B19 VPt by DFT (r2SCAN) → wavenumber of the lowest-lying optical phonon at the Brillouin zone centre (negative if imaginary) 73.87 cm-1
K2AcLaS4 (potassium actinium lanthanum sulfide) (P2/m, #10) by r2SCAN+D3(BJ) → wavenumber of the lowest-lying optical phonon at the Brillouin zone centre (negative if imaginary) 60.02 cm-1, ⟨ε∞⟩ 4.257, n_avg (long-wavelength limit, mean over directions) 2.063
Cs2GeCl5Br (I4mm, #107), under uniaxial strain of +1.6% in the [110] direction, other dimensions fixed by hybrid DFT (HSE06) → wavenumber of the lowest-lying optical phonon at the Brillouin zone centre (negative if imaginary) 37.19 cm-1
1T-TaTe2 (P-3m1, #164) by HSE06+D3(BJ) → wavenumber of the lowest-lying optical phonon at the Brillouin zone centre (negative if imaginary) 124.5 cm-1
Al2Se5 (aluminum selenide) (C2/m, #12), under uniaxial strain of -3% in the [010] direction, other dimensions fixed by SevenNet-0+D3(BJ) (machine-learned potential) → wavenumber of the lowest-lying optical phonon at the Brillouin zone centre (negative if imaginary) -102.5 cm-1
MgTe (magnesium telluride) (R-3m, #166) by DFT (LDA) → wavenumber of the lowest-lying optical phonon at the Brillouin zone centre (negative if imaginary) 64.26 cm-1
Mg-Ni-Cu-Sn compound MgNiCuSn (F-43m, #216) by BEEF-vdW → wavenumber of the lowest-lying optical phonon at the Brillouin zone centre (negative if imaginary) 104.2 cm-1
HgPbF6 (mercury lead fluoride) (R-3, #148), using the HgSnF6 cell parameters by DFT (PBEsol) → wavenumber of the lowest-lying optical phonon at the Brillouin zone centre (negative if imaginary) 72.61 cm-1